DFT results

* MgZnO2 (P-3m1), +1% uniaxial strain along [0001]: r2SCAN average lattice thermal conductivity at room temperature 6.888 W m-1 K-1, κ$_{L}$ perpendicular to c at room temperature 8.251 W m-1 K-1, κ$_{ph}$ ∥ c at room temperature 4.161 W m-1 K-1, directionally averaged lattice thermal conductivity at room temperature without isotope scattering 7.043 W m-1 K-1
* β-tellurium trioxide, -3% biaxial strain in the (0001) plane: r2SCAN (remark: doubtful: two programs disagree under PBEsol) average lattice thermal conductivity at room temperature 69.00 W m-1 K-1, κ$_{L}$ perpendicular to c at room temperature 57.79 W m-1 K-1, κ$_{ph}$ ∥ c at room temperature 91.43 W m-1 K-1, directionally averaged lattice thermal conductivity at room temperature without isotope scattering 71.97 W m-1 K-1
* ordered Mg$_{0.5}$Zn$_{0.5}$Se (#115), 2 + 2 superlattice: PET-OMAD-S (machine-learned potential) average lattice thermal conductivity at room temperature 9.982 W m-1 K-1, κ$_{L}$ perpendicular to c at room temperature 11.08 W m-1 K-1, κ$_{ph}$ ∥ c at room temperature 7.792 W m-1 K-1, directionally averaged lattice thermal conductivity at room temperature without isotope scattering 10.37 W m-1 K-1
* Be$_{4}$NaP$_{3}$ (#166): r2SCAN average lattice thermal conductivity at room temperature 7.050 W m-1 K-1, κ$_{L}$ perpendicular to c at room temperature 9.034 W m-1 K-1, κ$_{ph}$ ∥ c at room temperature 3.081 W m-1 K-1, directionally averaged lattice thermal conductivity at room temperature without isotope scattering 7.050 W m-1 K-1
* Cd2SeS (P-4m2), 3 + 3 superlattice: r2SCAN (remark: doubtful: the k-mesh, or the interpolation on it, may be too coarse) average lattice thermal conductivity at room temperature 7.138 W m-1 K-1, κ$_{ph}$ ∥ c at room temperature 6.170 W m-1 K-1, directionally averaged lattice thermal conductivity at room temperature without isotope scattering 7.322 W m-1 K-1
* BiCdInTe (#160): PBEsol (remark: doubtful: two programs disagree under PBEsol) average lattice thermal conductivity at room temperature 3.897 W m-1 K-1, κ$_{L}$ perpendicular to c at room temperature 3.922 W m-1 K-1, directionally averaged lattice thermal conductivity at room temperature without isotope scattering 3.922 W m-1 K-1
* MgSO4 (Cmcm): PET-MAD-S 1.6 (machine-learned potential) average lattice thermal conductivity at room temperature 5.467 W m-1 K-1, directionally averaged lattice thermal conductivity at room temperature without isotope scattering 5.509 W m-1 K-1
* Cu2InBS4 (No. 82): PBEsol average lattice thermal conductivity at room temperature 4.857 W m-1 K-1, κ$_{L}$ perpendicular to c at room temperature 4.866 W m-1 K-1, κ$_{ph}$ ∥ c at room temperature 4.838 W m-1 K-1, directionally averaged lattice thermal conductivity at room temperature without isotope scattering 4.900 W m-1 K-1